DFT results

Formula & Symmetry & Case & Theory & Result & measured \\
\hline
Cu2Y(10-10) slab & P6/mmm & - & r2SCAN & WF 3.9 eV & - \\
KLaGeS4 & P21 & - & HSE06 & calculated energy gap 3.4 eV & band gap 3.4 eV (monoclinic) \\
MnCsGeTe4 & I222 & - & PBE & volume per atom 45 Å^3/atom & - \\
GaInCeH & P3m1 & - & r2SCAN & shear modulus 47.3 GPa; modulus of elasticity 113 GPa & - \\
Lu4Sr3O9 & C2/m & - & r2SCANh & magnetic moment 0.0 Bohr magnetons per atom & - \\
Li2TiSiO5 & P4/nmm & - & r2SCAN & magnetic moment 0.0 Bohr magnetons per atom & - \\
AlBeSc & P-62m & nonmagnetic calculation & r2SCAN & volume per atom 16 Å^3/atom & - \\
FeAgBr4 & P-42c & - & r2SCAN+U & ΔH_f -0.6 eV per atom & - \\
EuB2O3F2 & Pnc2 & - & r2SCAN & calculated energy gap 2.5 eV & - \\
hexagonal InFeO3 & - & - & r2SCAN+U, by a search for non-collinear orders & net magnetic moment (non-collinear calculation) 0.00 μB per formula unit & - \\
TiNaCs2Cl6 & Fm-3m & - & PBE & volume per atom 30 Å^3/atom & - \\
Co4KS4 & I4/m & - & r2SCAN & maximum local magnetic moment 2.03 Bohr magnetons; volume magnetization μ_0M 0.00 T; modulus of the electron spin polarization P(E_F) 0.0 %; energy by which FM order is favored over the best competing order -93 meV per magnetic atom & - \\
Fe6N5 & R-3m & - & r2SCAN & volume per atom 11 Å^3/atom & - \\
mu-Fe7Ta6 & - & - & PBE & maximum local magnetic moment 1.46 Bohr magnetons; volume magnetization μ_0M 0.56 T; modulus of the electron spin polarization P(E_F) 18 %; energy by which FM order is favored over the best competing order 8 meV per magnetic atom & - \\
MnCsSbSe3 & Cmc2_1 & - & r2SCAN+rVV10 & ΔH_f -0.9 eV per atom & - \\
AuK & P6_3/mmc & - & r2SCAN & magnetic moment 0.0 Bohr magnetons per atom & - \\